We ran HSE06 on r2SCAN+rVV10 geometries on t-phase HfO₂ (P42/nmc) doped with 6.25% Sc (cation-site basis) and 3.12% F (anion-site basis) (fully relaxed Hf₃₀Sc₂O₆₂F₂ supercell, one special quasi-random structure) (remark: the same calculation in r2SCAN+rVV10 missed its lab check) and found that its E − E_Pca2_1 is 72.9 meV per formula unit. We ran CCSD(T)//PBE0-D3(BJ) on the gas-phase reaction Ge(tfac)2 → Ge(tfac) + tfac (tfac: trifluoroacetylacetonato) (remark: not checked against measurements) and found that its bond dissociation enthalpy, ΔH_298 is 329.1 kJ mol⁻¹. When the dissociation step *CHCHCCO → *C₂H₂ + *CCO on the (111) facet of Cu is calculated with RPBE//rev-vdW-DF2 (remark: not checked against measurements), the ΔEr (each adsorbed species calculated separately) is 0.19 eV. We ran B3LYP-D4/C-PCM with no outer waters on [Mn(NH₃)₂(H₂O)₄]2+ in water (geometry: octahedral, multiplicity: 6) and found that its O-H bond distance (most positive H) is 0.971 Å, its ZPE is 446.2 kJ mol⁻¹ and its coordination number of the Mn center is 6.